Computed values

Formula & Symmetry & Theory & Isotropic shear modulus [GPa] & Isotropic Young's modulus [GPa] & Isotropic Poisson's ratio & Elastic constant C11 [GPa] & Elastic constant C12 [GPa] & Elastic constant C13 [GPa] \\
\hline
lithium metagermanate (Li2GeO3) & Cmc2_1, no. 36 & SCAN & 44.9 & 113 & 0.259 & 137 & 48.5 & 51.8 \\